We ran TASK on H_i near the o-Hf$_{0.5}$Zr$_{0.5}$O$_2$(100)/a-Al$_2$O$_3$ interface (0.1 Å into the amorphous Al2O3 from interface 1, bonded to 1 O at charge +1, bonded to 2 Al at charge -1) (remark: one site in one model; shallow levels aren't counted; its depth differs with its charge) and found that its stable charge state with the Fermi level at the VBM of orthorhombic Hf$_{0.5}$Zr$_{0.5}$O$_2$ is 1 e and its most stable charge state for E$_F$ at the conduction band minimum of orthorhombic Hf$_{0.5}$Zr$_{0.5}$O$_2$ is -1 e.